GGA-PBE run on (0001) Fe2O3 surface (R-3c, No. 167), 8.9-Å-thick slab finished: nearest-neighbor distance averaged over all atoms = 1.873 Å, extent of the slab's atomic coordinates along the surface normal = 7.866 Å, smallest interatomic separation = 1.812 Å